DFT results

When monoclinic (P21/c) HfO2 with Nb on 6.25% of the cation sites and N on 3.12% of the anion sites (stress-free, one quasi-random Hf30Nb2O62N2 cell) is calculated with r²SCAN+rVV10 (remark: not checked against measurements), the E − E_Pca2_1 is -52.7 meV per formula unit.
When C_i in ordered Hf0.5Zr0.5O2 (P21) (ordered phase of the alloy) is calculated with hybrid DFT (HSE06), the minimum C–O interatomic distance in charge state +4 is 1.27 angstrom, the minimum C–O interatomic distance in charge state +2 is 1.28 angstrom, the minimum C–O interatomic distance in charge state +1 is 1.35 angstrom, the minimum C–O interatomic distance in charge state 0 is 1.30 angstrom, the minimum C–O interatomic distance in charge state -1 is 1.39 angstrom and the minimum C–O interatomic distance in charge state -2 is 1.47 angstrom.